Computed values

| compound | space group | method | remark | bulk/shear modulus ratio | longitudinal wave speed cL [km s⁻¹] | shear wave velocity [km s⁻¹] | mean sound velocity vm [km s⁻¹] | Debye characteristic temperature [K] | minimum lattice thermal conductivity κ_min [W/m-K] |
|---|---|---|---|---|---|---|---|---|---|
| orthorhombic La₃Ir₂Pt₂Ge₄ | Immm | DFT (r2SCAN) | metallic, and in good metals electrons carry most of the heat | 2.51 | 4.27 | 2.18 | 2.44 | 264 | 0.63 |
| YScNi2Sb2 | Pm | DFT (r2SCAN) | - | 1.56 | 5.30 | 3.12 | 3.46 | 379 | 0.87 |
| tetragonal Sr₂Pd₄Ga₃Sb | P4̄m2 | DFT (r2SCAN) | metallic, and in good metals electrons carry most of the heat | 3.55 | 3.98 | 1.80 | 2.03 | 220 | 0.56 |
| trigonal Pd₂Pt₇ | P3̄1m | DFT (r2SCAN) | metallic, and in good metals electrons carry most of the heat | 4.15 | 4.11 | 1.75 | 1.98 | 238 | 0.69 |
| Ti2Ni9Ge | P4/mmm | DFT (r2SCAN) | metallic, and in good metals electrons carry most of the heat | 2.03 | 6.44 | 3.51 | 3.92 | 520 | 1.5 |
| tetragonal Co₃Pt | I4/mmm | DFT (r2SCAN) | metallic, and in good metals electrons carry most of the heat | 2.47 | 5.03 | 2.58 | 2.89 | 375 | 1.1 |
| tetragonal BaNi₂S₃ | P4₁2₁2 | DFT (r2SCAN) | - | 4.85 | 4.02 | 1.62 | 1.83 | 198 | 0.53 |
| monoclinic U₂Re₂C₃ | C2/m | DFT (r2SCAN) | metallic, and in good metals electrons carry most of the heat | 1.71 | 4.49 | 2.57 | 2.86 | 354 | 0.93 |
| Y3RhPtIn3Ge | P-6 | DFT (r2SCAN) | metallic, and in good metals electrons carry most of the heat | 2.02 | 4.45 | 2.43 | 2.71 | 289 | 0.66 |
| monoclinic CoSnS | P2₁/c | DFT (r2SCAN) | - | 1.42 | 5.73 | 3.46 | 3.82 | 447 | 1.1 |
| tetragonal Ru₄IrGa₅ | P4/mmm | DFT (r2SCAN) | metallic, and in good metals electrons carry most of the heat | 2.20 | 5.64 | 3.00 | 3.35 | 419 | 1.1 |
| Ba5PtSe4 | I4/mmm | r²SCAN+rVV10 | - | 1.79 | 3.56 | 2.01 | 2.24 | 203 | 0.39 |
| LaYCu2O2S2 | P4mm | DFT (r2SCAN) | - | 2.58 | 4.93 | 2.49 | 2.79 | 330 | 0.87 |
| BaMnCoP2 | I-4m2 | DFT (r2SCAN) | metallic, and in good metals electrons carry most of the heat | 1.32 | 4.83 | 2.97 | 3.28 | 364 | 0.83 |
| Ni7Pt3 | Pmm2 | DFT (r2SCAN) | metallic, and in good metals electrons carry most of the heat | 2.51 | 5.00 | 2.55 | 2.86 | 370 | 1.1 |
| rhombohedral LaCo₂Zn | R3̄m | DFT (r2SCAN) | metallic, and in good metals electrons carry most of the heat | 2.70 | 4.23 | 2.11 | 2.36 | 263 | 0.66 |
| BaCuF5 | Immm | DFT (r2SCAN) | - | 2.44 | 4.02 | 2.07 | 2.32 | 288 | 0.79 |
| rhombohedral PbBi₆Te₁₀ | R3̄m | r²SCAN+rVV10 | - | 1.61 | 2.72 | 1.58 | 1.76 | 160 | 0.31 |
| monoclinic Ba₂NdBiO₆ | C2/m | DFT (r2SCAN) | - | 2.40 | 5.10 | 2.64 | 2.95 | 344 | 0.88 |
| La3Ru2Si4 | C2/m | DFT (r2SCAN) | metallic, and in good metals electrons carry most of the heat | 2.19 | 4.94 | 2.63 | 2.94 | 315 | 0.74 |
| rhombohedral Sc₄MgRh₂Pd | R3̄m | DFT (r2SCAN) | metallic, and in good metals electrons carry most of the heat | 2.86 | 5.21 | 2.54 | 2.86 | 324 | 0.83 |
| cubic Ta₃Ga₂N | P4₁32 | DFT (r2SCAN) | metallic, and in good metals electrons carry most of the heat | 2.02 | 5.28 | 2.88 | 3.21 | 395 | 1.0 |
| La3CI5 | P-1 | r²SCAN+rVV10 | - | 1.70 | 2.63 | 1.51 | 1.68 | 149 | 0.28 |
| hexagonal Ta₂Ni₃Ga | P6₃/mmc | DFT (r2SCAN) | metallic, and in good metals electrons carry most of the heat | 2.31 | 5.22 | 2.73 | 3.06 | 385 | 1.1 |